{"formula": "SnCaBa2Se2S2", "sg": "P2/m", "xc": "r²SCAN", "ρ [g/cc]": 4.522, "mean NN distance [Å]": 3.052, "a [Å]": 7.590, "b-axis length [Å]": 4.396, "c-axis length [Å]": 7.652, "lattice parameter β (conventional cell) [degrees]": 109.5}
{"formula": "SnGeSe4", "sg": "Cmmm", "xc": "HSE", "remark": "without LO-TO splitting", "top zone-centre optical mode [1/cm]": 253}